DFT results

With PBEsol, we obtain for wolframite-type gallium tantalate (P2/c) a mean distance between the gallium site and the 6 closest atoms of 1.992 angstrom.